- Cl-passivated Si(001)-(2×1) with +1.5% biaxial in-plane strain, reaction SiH4(g) + Cl* → H* + SiH3Cl(g) (exchange with a surface group; the two bonds swap partners) at a surface Si atom, 2.44 nm² cell: r2SCAN+rVV10 d(H–Si) at the TS (bond formed) 1.62 angstrom, d(Si–Cl) at the TS (bond formed) 2.48 angstrom, TS bond length of the H–Si bond that is cleaved 1.70 angstrom, TS bond length of the Si–Cl bond that is cleaved 2.45 angstrom, lower bound on the imaginary frequency of the transition state 314 cm^-1
- otherwise clean Si(001)-2×1, reaction SiH2* → SiH* + H* (decomposition of an adsorbed fragment; the group's H moves to a surface Si atom that is bonded to its site) bridging neighbouring atoms of two dimers in one row (Si and Ge), 2.36 nm² cell: r2SCAN+rVV10 d(H–Si) at the TS (bond formed) 1.65 angstrom, TS bond length of the Si–H bond that is cleaved 1.88 angstrom, lower bound on the imaginary frequency of the transition state 263 cm^-1